Simulation summary

initially bare α-Al2O3(1-102), after replacing 8.2 O per nm² by S, 1.22 nm² cell by r²SCAN+rVV10 (remark: a rebuilt layer, which a real surface needn't reach; from a provisional projection) => mean ICOHP of the intact back bonds to O before the modification (lifted surface Al bonded to 3 S of the added atoms) -6.43 eV, mean ICOHP of the intact back bonds to O after the modification (lifted surface Al bonded to 3 S of the added atoms) -4.41 eV
α-quartz SiO2(0001) with 9.7 geminal silanols per nm², after replacing 9.7 OH per nm² by Cl, 1.44 nm² cell by r²SCAN+rVV10 (remark: a rebuilt layer, which a real surface needn't reach; from a provisional projection) => mean ICOHP of the intact back bonds to O before the modification (surface Si bonded to 1 Cl of the added atoms) -9.00 eV, mean ICOHP of the intact back bonds to O after the modification (surface Si bonded to 1 Cl of the added atoms) -8.84 eV
tetragonal SrTiO3(001), SrO-ended, hydroxylated and restructured, bearing OH bridged between two Sr as well as lattice OH, with 1.7 HCl nm⁻² adsorbed, surface area of 1.21 nm² per cell by r²SCAN+rVV10 (remark: a rebuilt layer, which a real surface needn't reach; from a provisional projection) => mean ICOHP of the intact back bonds to O before the modification (surface Sr bonded to 1 Cl of the added atoms) -0.76 eV, mean ICOHP of the intact back bonds to O after the modification (surface Sr bonded to 1 Cl of the added atoms) -0.71 eV